Simulation summary

| formula | case | theory | remark | result |
|---|---|---|---|---|
| O interstitial in 2:1:2 (In:Ga:Zn) amorphous In-Ga-Zn oxide | site where the defect of charge 0 relaxes into a peroxide species, one O with Ga and In neighbors at 1.98 and 2.24 Å, its partner with Zn neighbors at 1.95 and 1.99 Å | HISS | a learned potential made the glass; not checked against measurements, and a related check on crystals missed; one site in one model | transition level below conduction band (0/-2) 1.25 eV; transition level above valence band (0/-2) 1.89 eV |
| O-site N dopant in amorphous InGaZnO (In/Ga/Zn = 1/3/2) | site: O, original first shell: 3 Ga at 1.86/1.87/2.19 Å + 1 In at 2.30 Å | DD-PBE0 | a learned potential made the glass; not checked against measurements, and a related check on crystals missed; one site in one model; includes a lasting rearrangement of the glass | transition level below conduction band (+1/-1) 1.54 eV; transition level above valence band (+1/-1) 2.36 eV |
| O-site N dopant in amorphous InGaZnO (In/Ga/Zn = 2/1/1) | original O-site coordination: 1 Zn + 3 In at 1.97, 2.16, 2.18 and 2.26 Å, respectively | HSE06 (relaxed in HSE06) | a learned potential made the glass; not checked against measurements, and a related check on crystals missed; the RPA puts such levels lower in energy; one site in one model | transition level below conduction band (+1/-1) 1.01 eV |
| self-trapped holes (a peroxide at charge +2) in amorphous InGaZnO4 (cooled at 270 K/ps) | on atoms within a few Å of an O site at the top of the valence band, originally bonded to Zn at 1.94 Å, Zn at 1.99 Å, Zn at 2.00 Å, In at 2.22 Å | DFT (r2SCAN) | a learned potential made the glass; not checked against measurements, and a related check on crystals missed; a single hole may be bound too weakly; one site in one model; includes a lasting rearrangement of the glass | transition level below conduction band (+2/+1) 1.39 eV; transition level above valence band (+2/+1) 0.10 eV |
| Cl on O's site in amorphous In-Ga-Zn oxide (In:Ga:Zn = 1:4:1) | at an O site originally bonded to Ga at 1.83 Å, Ga at 1.87 Å, In at 2.25 Å | hybrid DFT (HSE06) | a learned potential made the glass; not checked against measurements; one site in one model | transition level below conduction band (+1/-1) -0.54 eV |
| interstitial H in non-crystalline In-Zn oxide of metal ratio In:Zn = 1:5 | simulation cell of 150 atoms, sample ID 4 | DD-PBE0 | a learned potential made the glass; not checked against measurements | transition level below conduction band (+1/-1, between each charge's most stable site, counting only the hydride at -1) -0.59 eV; transition level below conduction band (+1/-1, between each charge's most stable site) -0.48 eV |
| amorphous gallium zinc oxide (2:1 Ga:Zn) with one O replaced by F | at the oxygen site bound to gallium at 1.82 and 1.84 Å and to zinc at 1.95 Å before defect formation | HISS | a learned potential made the glass; not checked against measurements; one site in one model; includes a lasting rearrangement of the glass | transition level below conduction band (+1/-1) -0.16 eV |
| O-site F dopant in amorphous InGaZnO (In/Ga/Zn = 2/1/3) | O site originally coordinated by three In (2.10, 2.10, 2.26 Å) and one Zn (2.17 Å) | DD-PBE0 | a learned potential made the glass; not checked against measurements; one site in one model | transition level below conduction band (+1/-1) -0.99 eV |
| O interstitial in 2:3:1 (In:Ga:Zn) amorphous In-Ga-Zn oxide | at a site where it rests at charge 0 as a peroxide ion, with O bonded to Ga at 1.95 Å, In at 2.11 Å, and O bonded to Ga at 2.09 Å, In at 2.17 Å, In at 2.27 Å | HSE06 (relaxed in HSE06) | a learned potential made the glass; not checked against measurements, and a related check on crystals missed; one site in one model; a lower form of another sort isn't counted | transition level below conduction band (0/-1) 0.59 eV; transition level below conduction band (-1/-2) 1.81 eV; transition level above valence band (0/-1) 2.20 eV; transition level above valence band (-1/-2) 0.98 eV |
| O interstitial in 4:1:1 (In:Ga:Zn) amorphous In-Ga-Zn oxide | at a site where it rests at charge 0 as a peroxide ion, with O bonded to Ga at 1.89 Å, In at 2.26 Å, and O bonded to Zn at 1.98 Å, In at 2.21 Å, Ga at 2.21 Å | hybrid DFT (HSE06) | a learned potential made the glass; not checked against measurements, and a related check on crystals missed; a single hole may be bound too weakly; one site in one model; includes a lasting rearrangement of the glass | transition level below conduction band (0/-1) 1.15 eV; transition level below conduction band (-1/-2) 0.95 eV; transition level above valence band (0/-1) 1.21 eV; transition level above valence band (-1/-2) 1.42 eV |
| defect of charge +2 consisting of holes self-trapped as a peroxide in non-crystalline Ga2O3 | on atoms within a few Å of an O site at the top of the valence band, originally bonded to Ga at 1.78 Å, Ga at 1.78 Å | HISS | a learned potential made the glass; not checked against measurements, and a related check on crystals missed; one site in one model | transition level below conduction band (+2/0) 3.10 eV; transition level above valence band (+2/0) 1.62 eV |
| peroxide O-O bond arising from self-trapping of holes (net charge +2) in amorphous In-Ga-Zn-O with [In]:[Ga]:[Zn] = 3:1:1 | on atoms within a few Å of an O site at the VBM, initial bond lengths O–Zn 1.93 Å and O–In 2.15, 2.22, 2.26 Å | DFT (r2SCAN) | a learned potential made the glass; not checked against measurements, and a related check on crystals missed; a single hole may be bound too weakly; one site in one model; includes a lasting rearrangement of the glass | transition level below conduction band (+2/+1) 1.21 eV; transition level above valence band (+2/+1) 0.03 eV |
| O interstitial in 10:1:1 (In:Ga:Zn) amorphous In-Ga-Zn oxide | where, in charge state 0, a peroxide bond joins an O lying 2.28 and 2.28 Å from two In atoms to an O lying 1.92 Å from Ga and 2.23 and 2.60 Å from two In atoms | DD-PBE0 | a learned potential made the glass; not checked against measurements, and a related check on crystals missed; a single hole may be bound too weakly; one site in one model; includes a lasting rearrangement of the glass | transition level below conduction band (0/-1) 0.63 eV; transition level below conduction band (-1/-2) 1.21 eV; transition level above valence band (0/-1) 2.09 eV; transition level above valence band (-1/-2) 1.51 eV |
| interstitial H in non-crystalline Ga-Zn oxide of metal ratio Ga:Zn = 5:1 | average over sites | HSE06 (relaxed in HSE06) | a learned potential made the glass; not checked against measurements; the RPA puts such levels lower in energy | transition level below conduction band (+1/-1, counting only the hydride at -1) -0.24 eV |
| O interstitial in 1:1:2 (In:Ga:Zn) amorphous In-Ga-Zn oxide | at a site where it rests at charge 0 as a peroxide ion, with O bonded to Ga at 2.14 Å, Zn at 2.16 Å, In at 2.22 Å, and O bonded to Ga at 1.91 Å, Zn at 2.10 Å, Zn at 2.11 Å | HSE06 (relaxed in HSE06) | a learned potential made the glass; not checked against measurements, and a related check on crystals missed; one site in one model | transition level below conduction band (0/-1) 0.50 eV; transition level below conduction band (-1/-2) 1.28 eV; transition level above valence band (0/-2) 1.56 eV; transition level above valence band (0/-1) 1.96 eV; transition level above valence band (-1/-2) 1.17 eV |
| O interstitial in 3:2:1 (In:Ga:Zn) amorphous In-Ga-Zn oxide | at a site where it rests at charge 0 as a peroxide ion, with O bonded to Ga at 1.93 Å, In at 2.28 Å, and O bonded to In at 2.25 Å | DFT (r2SCAN) | a learned potential made the glass; not checked against measurements, and a related check on crystals missed; the RPA puts such levels lower in energy; one site in one model; includes a lasting rearrangement of the glass | transition level below conduction band (0/-2) 0.58 eV |
| F occupying the oxygen site in a-In2O3 | O site originally coordinated by four In atoms at 2.13, 2.14, 2.31 and 2.34 Å | DFT (r2SCAN) | a learned potential made the glass; not checked against measurements; one site in one model; the ion has left its site, so it's more like an interstitial near a neutral vacancy; in a larger cell the conduction band may take its electrons | transition level below conduction band (+1/-1) -0.67 eV |
| N on O's site in amorphous In-Ga oxide (In:Ga = 1:2) | at an O site originally bonded to Ga at 1.84 Å, In at 2.11 Å, In at 2.19 Å | DD-PBE0 | a learned potential made the glass; not checked against measurements, and a related check on crystals missed; one site in one model; includes a lasting rearrangement of the glass | transition level below conduction band (+1/-1) 1.34 eV; transition level above valence band (+1/-1) 2.74 eV |
| interstitial O2 molecule in a-InZnO with In:Zn = 5:1 | site beside a cavity, triplet O2 when q = 0, no metal–O bond at either end | DD-PBE0 | a learned potential made the glass; not checked against measurements, and a related check on crystals missed; one site in one model | transition level below conduction band (0/-2) 0.74 eV |
| F on O's site in amorphous In-Ga oxide (In:Ga = 1:5) | at an O site originally bonded to Ga at 1.83 Å, Ga at 1.85 Å, In at 2.13 Å | HSE06 (relaxed in HSE06) | a learned potential made the glass; not checked against measurements; one site in one model; the ion has left its site, so it's more like an interstitial near a neutral vacancy | transition level below conduction band (+1/-1) -0.21 eV |
| amorphous gallium zinc oxide (1:5 Ga:Zn) with one O replaced by F | on O site, pre-defect bond distances to Ga/Zn/Zn = 1.81/1.86/1.92 Å | HSE06 (relaxed in HSE06) | a learned potential made the glass; not checked against measurements; one site in one model; the ion has left its site, so it's more like an interstitial near a neutral vacancy | transition level below conduction band (+1/-1) -0.27 eV |
| N on O's site in amorphous In-Zn oxide (In:Zn = 1:1) | at an O site originally bonded to In at 2.08 Å, In at 2.09 Å, In at 2.26 Å, In at 2.33 Å | HISS | a learned potential made the glass; not checked against measurements, and a related check on crystals missed; one site in one model; includes a lasting rearrangement of the glass | transition level below conduction band (+1/-1) 1.04 eV; transition level above valence band (+1/-1) 1.80 eV |
| V_O in a-In-Ga-O (In:Ga = 3:1) | average over sites | HSE06 (relaxed in HSE06) | a learned potential made the glass; not checked against measurements; the RPA puts such levels lower in energy; leaves out sites that trap nothing, so probably too deep for the whole film; some of its traps are shallow in r2SCAN, and may ionise in a larger cell | transition level below conduction band (+2/0) -0.38 eV; transition level below conduction band (+2/0, after any downhill hop at each charge) -0.60 eV; transition level below conduction band (+2/0, with both charges kept at one site) -0.17 eV |
| O-site N dopant in amorphous InGaZnO (In/Ga/Zn = 5/1/6) | at an O site with original In–O bond lengths of 2.14, 2.20 and 2.21 Å | HISS | a learned potential made the glass; not checked against measurements, and a related check on crystals missed; a single hole may be bound too weakly; one site in one model | transition level below conduction band (+1/0) 0.32 eV; transition level below conduction band (0/-1) 0.76 eV; transition level above valence band (+1/0) 2.75 eV; transition level above valence band (0/-1) 2.32 eV |
| amorphous indium zinc oxide (2:1 In:Zn) with one O replaced by N | site: O, original first shell: 3 In at 2.09/2.22/2.25 Å + 1 Zn at 2.47 Å | DD-PBE0 | a learned potential made the glass; not checked against measurements, and a related check on crystals missed; a single hole may be bound too weakly; one site in one model; includes a lasting rearrangement of the glass | transition level below conduction band (0/-1) 1.23 eV; transition level above valence band (0/-1) 1.29 eV |
| interstitial O2 in an amorphous In–Ga–Zn oxide with atomic ratio In:Ga:Zn = 1:3:6 | site beside a cavity, triplet O2 when q = 0, no metal–O bond at either end | hybrid DFT (HSE06) | a learned potential made the glass; not checked against measurements, and a related check on crystals missed; one site in one model; includes a lasting rearrangement of the glass | transition level below conduction band (0/-2) 0.81 eV; transition level below conduction band (0/-1) 0.89 eV; transition level below conduction band (-1/-2) 0.73 eV |
| O-site N dopant in amorphous InGaZnO (In/Ga/Zn = 4/2/3) | at an O site with original In–O bond lengths of 2.07, 2.10 and 2.17 Å | HISS | a learned potential made the glass; not checked against measurements, and a related check on crystals missed; a single hole may be bound too weakly; one site in one model | transition level below conduction band (+1/0) 1.04 eV; transition level below conduction band (0/-1) 0.51 eV; transition level above valence band (+1/0) 2.11 eV; transition level above valence band (0/-1) 2.64 eV |
| interstitial O2 molecule in a-InGaO with In:Ga = 1:1 | site beside a cavity, triplet O2 when q = 0, no metal–O bond at either end | HISS | a learned potential made the glass; not checked against measurements, and a related check on crystals missed; one site in one model | transition level below conduction band (0/-2) 0.44 eV; transition level below conduction band (0/-1) 0.81 eV; transition level below conduction band (-1/-2) 0.06 eV |
| O-site F dopant in amorphous InGaZnO (In/Ga/Zn = 1/1/4) | at the oxygen site bound to gallium at 1.85 and 1.85 Å and to zinc at 1.92 Å before defect formation | HSE06 (relaxed in HSE06) | a learned potential made the glass; not checked against measurements; one site in one model; the ion has left its site, so it's more like an interstitial near a neutral vacancy; includes a lasting rearrangement of the glass | transition level below conduction band (+1/-1) -0.50 eV |
| N on O's site in amorphous In-Ga-Zn oxide (In:Ga:Zn = 3:1:2) | at an O site originally bonded to Ga at 1.95 Å, In at 2.08 Å, In at 2.19 Å, In at 2.27 Å | hybrid DFT (HSE06) | a learned potential made the glass; not checked against measurements, and a related check on crystals missed; the RPA puts such levels lower in energy; one site in one model | transition level below conduction band (+1/-1) 0.56 eV |